First-principles data

Q: What does effective-mass theory with HSE06 parameters and dopant level give for GaP (dopant: Mg, doping level: 2×10¹³/cm³, strain: +0.6%) (remark: the next with an even envelope)?
A: The energy separation to the next level is 32.6 meV.

Task: estimate the VASP (r2SCAN) result for Si with 5×10¹⁶ cm⁻³ Ga at +0.6% strain (remark: the next with an even envelope).
Answer: energy separation to the next level 30.4 meV